{"compound": "TaRh2B2", "space_group": "P31", "system": "pair: Rh Ta", "method": "a learned potential", "minimum energy cost of exchanging two atoms (MLIP) [eV]": 2.20, "MLIP energy difference (most favourable other ordered configuration in a small cell minus this one) [meV atom⁻¹]": 85}
{"compound": "WTa6Ti", "space_group": "R3m", "system": "pair: Ta Ti", "method": "a learned potential", "minimum energy cost of exchanging two atoms (MLIP) [eV]": -0.17, "MLIP energy difference (most favourable other ordered configuration in a small cell minus this one) [meV atom⁻¹]": -12}
{"compound": "CuZrSiAs", "space_group": "P4/nmm", "system": "pair: As Si", "method": "a learned potential", "minimum energy cost of exchanging two atoms (MLIP) [eV]": 0.32, "MLIP energy difference (most favourable other ordered configuration in a small cell minus this one) [meV atom⁻¹]": 38}
{"compound": "filled skutterudite Pt4BaGe12", "system": "pair: Ge Pt", "method": "a learned potential", "minimum energy cost of exchanging two atoms (MLIP) [eV]": 1.56, "MLIP energy difference (most favourable other ordered configuration in a small cell minus this one) [meV atom⁻¹]": 81}